DFT results

| Compound | System | Functional | Remark | Result |
|---|---|---|---|---|
| O-covered Mo(110) (0.50 ML, threefold sites, 2×1) | surface Mo atom (bonded to H, O and 10 Mo; 1.1 Å below the adsorbate-free surface's top heavy atom) beside the adsorbed product of the step NH3 → NH2* + H* (NH3 dissociates at a bond to H), adsorbed at a surface density of 0.89 × 10¹⁴ per cm² | RPBE ΔSCF on r2SCAN+rVV10 geometries | the product may have lower forms | core-level Mo 3d5/2 binding energy (from the Fermi level, calibrated to one measured line) 228.06 eV; core-level Mo 3d5/2 binding-energy shift (relative to the substrate's own line) 0.16 eV |
| hydroxylated α-Al2O3(0001) (15.3 bridging OH/nm²) | Mo atom (in Cl3MoO; bonded to O and 3 Cl, and to 3 O of the surface) of the adsorbed product of the step O-H* + MoOCl4 → O-MoOCl3* + HCl, adsorbed at a surface density of 0.73 × 10¹⁴ per cm² | HSE06 ΔSCF on r2SCAN+rVV10 geometries | its lab check passed, but had no case like this; its calibration, in a metal, may not carry over; the product may have lower forms; less sure, as electrons probably drifted into a level that the hole pulls down; functionals disagree widely; less sure for a transition metal in a compound | core-level Mo 3d5/2 binding energy (from the vacuum level of the adsorbate-free surface, calibrated to one measured line) 237.39 eV |